Computed values

Calculations on calcium magnesium silicide (Pnma) with r2SCAN (remark: without LO-TO splitting) yield a highest phonon wavenumber at q = 0 (without LO–TO splitting) of 301 1/cm.
Calculations on W3Cr5 intermetallic (P4/mmm) with r2SCAN (remark: without LO-TO splitting) yield a highest phonon wavenumber at q = 0 (without LO–TO splitting) of 343 1/cm.
Calculations on Ru2Ga3 intermetallic (I4/mmm) with HSE06 (remark: without LO-TO splitting) yield a highest phonon wavenumber at q = 0 (without LO–TO splitting) of 252 1/cm.
Calculations on InAl3N4 (P3m1) with r2SCAN (remark: without LO-TO splitting) yield a highest phonon wavenumber at q = 0 (without LO–TO splitting) of 836 1/cm.
With PBEsol, we obtain for nickel gold silicide (NiAu2Si) (I-4m2) (remark: without LO-TO splitting) a highest phonon wavenumber at q = 0 (without LO–TO splitting) of 187 1/cm.
With PBEsol, we obtain for magnesium cadmium zinc sulfide (MgCdZn2S4) (R3m) (remark: without LO-TO splitting) a highest phonon wavenumber at q = 0 (without LO–TO splitting) of 377 1/cm.
Calculations on ordered Sn0.375Si0.125Ge0.5 (R3m) with PBEsol (remark: without LO-TO splitting) yield a highest phonon wavenumber at q = 0 (without LO–TO splitting) of 359 1/cm.
Calculations on Cd2Sn2AsP3 (C2) with r2SCAN (remark: without LO-TO splitting) yield a highest phonon wavenumber at q = 0 (without LO–TO splitting) of 337 1/cm.